DFT results

At the r2SCAN level, MoPt (space group P4/mmm) shows a compression modulus of 295 GPa.

According to r2SCAN, hexagonal SnHgCa (space group #186) has a compression modulus of 50 GPa.

According to r2SCAN, γ-TiAl (space group P4/mmm) has a compression modulus of 121 GPa. In the lab, TiAl (γ, P4/mmm) shows a bulk modulus of 111 GPa.

At the r2SCAN level, rhombohedral AlScB₂ (space group #160) shows a compression modulus of 139 GPa.

According to r2SCAN, trigonal Th₂YHO₅ (space group #156) has a compression modulus of 172 GPa.

At the PBE level, Tb2ReOs3 (space group P63/mmc) shows a compression modulus of 209 GPa.

At the r2SCAN level, Gd2AgAu2 (space group Immm) shows a compression modulus of 89 GPa.

At the r²SCAN+rVV10 level, tetragonal MgTh₂H₆ (space group #139) shows a compression modulus of 79 GPa.

At the r2SCAN level, rhombohedral TcMnF₆ (space group #148) shows a compression modulus of 22 GPa.

At the r2SCAN level, rhombohedral WNb₂Ba₄O₁₂ (space group #160) shows a compression modulus of 118 GPa.

According to r²SCAN+rVV10, zinc blende ZnO has a compression modulus of 154 GPa. When ZnO (hexagonal, P63mc) is measured, the bulk modulus is 143.5 GPa (single crystal, 293 K, Reuss value from single-crystal elastic constants).

At the r2SCAN level, tetragonal PtW (space group #123) shows a compression modulus of 320 GPa.

At the r2SCAN level, tetragonal Ir₂BaB₂ (space group #139) shows a compression modulus of 109 GPa.

At the r²SCAN+rVV10 level, monoclinic rubidium tungstate (space group #12) shows a compression modulus of 30 GPa.

At the r2SCAN level, orthorhombic Hg₃Rb₂F₉ (space group #65) shows a compression modulus of 64 GPa.

According to r²SCAN+rVV10, monoclinic Cu₃O₄ (space group #12) has a compression modulus of 136 GPa.